compound & space group & functional & result & lab value \\
\hline
GdYGaAlO6 & P-1 & HSE & calculated band-gap energy 6.8 eV & - \\
NiCu6Zn8 & P-3m1 & r²SCAN & heat of formation -0.1 eV atom⁻¹ & - \\
rutile titanium(IV) oxide & - & HSE & calculated band-gap energy 3.4 eV & band gap 3.05 eV (rutile, approximate) \\
LiCu2Cd2In3Se8 & Pmm2 & DD-r2SCANH with spin-orbit coupling & DD-r2SCANH minimum direct gap minus fundamental gap 0.00 eV & - \\